Within r2SCAN meta-GGA, Nb4Ir4LaSr7O24 (P1) is found to have a bulk modulus of 186 GPa.